Calculated properties

r2SCAN ΔSCF on r2SCAN+rVV10 geometries run on hydroxylated wurtzite ZnO(0001) with a bridging OH density of 5.6 × 10¹⁴ cm⁻², surface Zn atom (bonded to 4 O; 1.3 Å below the adsorbate-free surface's top heavy atom; one of 3 alike) beside intact adsorbed SiHCl3, coverage 0.92 per nm² (remark: its lab check passed, but had no case like this; the slab has an unscreened polarization field; the slab's own field lowers the top's lines by roughly 0.2 eV against the substrate's; its calibration, in a metal, may not carry over; at best metastable, as a reacted form is lower; a bond of the surface opens) finished: Zn 2p3/2 core ionization energy (relative to the vacuum level of the surface with no adsorbate, calibrated using one experimental peak) = 1024.70 eV